Calculated properties

GW (G0W0@r2SCAN) run on SbRhF6 (R-3) finished: calculated smallest valence-to-conduction band gap at the same k-point = 3.762 eV
hybrid DFT (HSE06) run on MgPb2SnSe4 (C2/m), at 2 GPa finished: calculated smallest valence-to-conduction band gap at the same k-point = 0.857 eV
hybrid DFT (HSE06) run on BeHg2Zn2Te5 (R3m) finished: calculated smallest valence-to-conduction band gap at the same k-point = 1.127 eV
CAM-B3LYP run on LiCaP (P-62m) finished: calculated smallest valence-to-conduction band gap at the same k-point = 5.095 eV
hybrid DFT (HSE06) run on InAlB2P4 (Pmm2), pressure: 10 GPa finished: calculated smallest valence-to-conduction band gap at the same k-point = 0.908 eV
DD-r2SCANH run on CdZnSeTe (I212121), pressure: 2 GPa finished: calculated smallest valence-to-conduction band gap at the same k-point = 1.962 eV
evGW0@r2SCAN run on spinel cadmium aluminum oxide finished: calculated smallest valence-to-conduction band gap at the same k-point = 5.181 eV
DFT (LDA) run on MgAl2Te4 (R-3m) finished: calculated smallest valence-to-conduction band gap at the same k-point = 0.569 eV